- 6H-SiC (#186), uniaxial [0001] strain of +3%, laterally clamped: PBEsol (remark: doubtful: the k-points may have missed a band edge, or a crossing of bands) electron effective mass m* 0.68 m_0 [measured: unstrained SiC (6H, P63mc): electron mass 0.61 m_e]
- Li2Sn2O5 (#37): PBEsol electron effective mass m* 0.41 m_0
- Ge2SbGaS5 (#156): rev-vdW-DF2 (remark: doubtful: the gap is so narrow that the bands may be inverted) electron effective mass m* 0.27 m_0
- Ba3TiO5 (#140): PBE (remark: doubtful) electron effective mass m* 1.47 m_0